PBEsol gives LaPSe (Pnma) an effective mass of electrons of 0.34 m0.

HSE06+D3 gives ordered Hf0.25Zr0.75Se2 (R-3m) an effective mass of electrons of 0.41 m0.

PBEsol predicts that Sr4SbBr5 (C2/m) has an effective mass of electrons of 0.44 m0.

LDA predicts that ZrSnS4 (P21/m) has an effective mass of electrons of 0.62 m0.

HSE06 gives Mg4Ti2SiGeN8 (Pm) an effective mass of electrons of 1.09 m0.

HSEsol predicts that a free-standing 2D crystal of Al3B5N5P3 (Cm) (layer count 2) has an effective mass of electrons of 0.60 m0.

PBEsol gives arsenopyrite-type FeAsSe an effective mass of electrons of 3.03 m0.

PBEsol predicts that HfMoO5 (Pm) has an effective mass of electrons of 0.93 m0.

TM predicts that HgSiO3 (R-3c) has an effective mass of electrons of 0.26 m0.

rVV10 gives a free-standing 2D crystal of PtOF2 (Pca21) (layer count 2) an effective mass of electrons of 2.76 m0.

rev-vdW-DF2 predicts that Ta2Ga2O2BrCl7 (P1) (remark: doubtful) has an effective mass of electrons of 1.02 m0.

SCAN+rVV10 predicts that ordered Al0.5Ga0.5Se (Cm) (remark: doubtful: the cell isn't fully relaxed) has an effective mass of electrons of 0.44 m0.

N12 predicts that a free-standing 2D crystal of Sc2O2ClBr (Pmm2) (1-layer) has an effective mass of electrons of 1.23 m0.

GLLB-SC gives CdHgZnS3 (C2) an effective mass of electrons of 0.22 m0.

LDA gives a free-standing 2D crystal of InGeTe3 (P-31m) (layer count 4) an effective mass of electrons of 0.07 m0.

BLYP gives Sr2PbS3 (C2/c) (remark: doubtful) an effective mass of electrons of 0.79 m0.